Simulation summary

Crystal; Space group; Case; Theory; Calculated bandgap energy [eV]
ScHf2B2N2; P63/mmc, no. 194; -; optB86b-vdW; 0.00
Ga4SiO8; C2/m; -; DD-r2SCANH with spin-orbit coupling; 6.15
HfW2O8; P-3m1; start: r²SCAN; GW (G₀W₀@r2SCAN); 6.33
Li4In11Sb; I4/mmm; -; r2SCAN+rVV10; 0.00